{"compound": "monoclinic ZrO₂", "space_group": "P2₁/c", "system": "Sr substituting for Zr paired with an O vacancy, charge +1, spin 1/2, on the O site with 3 Zr at a mean 2.09 Å, about C1 symmetry, nucleus: Zr with 7 O at 2.02 to 2.38 Å, 2.34 Å from the atom with the most spin", "method": "DD-PBE0 on HSE06 geometries", "remark": "this charge is never the stable one", "C_Q(⁹¹Zr) [MHz]": -35.7, "∫(ρ↑ − ρ↓) dV over the atom's Voronoi cell [electrons]": -0.010}
{"compound": "H elimination from adsorbed cyclo[CCHCHCHCH] to cyclo[CCCHCHCH]* and H* on the C54-TiSi₂(131) surface terminated by both Si and Ti (axes a < b < c)", "method": "r2SCAN+rVV10//rev-vdW-DF2", "remark": "not checked against measurements", "reaction energy for separately adsorbed reactants and products [eV]": 0.01}